Simulation summary

compound  symmetry  system  functional  remark  electron work function W, mean of the top and bottom sides [eV]
nickel disilicide (NiSi₂)  Fm-3m, cubic  freestanding (111) thin film (t = 0.62 nm), 6 atomic layers, both faces Si-terminated and cut 0.78 Å above the next Ni layer, with 8 H atoms/nm² adsorbed in an ordered layer on the top face  PBEsol on rescaled r²SCAN geometries  this method missed its lab check on elements' work functions  4.94